[PBEsol] Na2CoMnO4 in I-4m2: density = 4.809 g cm⁻³, avg. NN distance r_NN = 1.936 Å, lattice parameter a = 4.244 Å, length of lattice vector c = 8.583 Å, ⟨d_NN⟩ (Na site, 6-fold coordination) = 2.235 Å
[LDA] Ta2Nb2AsBi3 in C2: density = 12.52 g cm⁻³, avg. NN distance r_NN = 2.710 Å, lattice parameter a = 5.218 Å, b = 12.21 Å, length of lattice vector c = 5.206 Å, interaxial angle β in the conventional cell = 90.02 degrees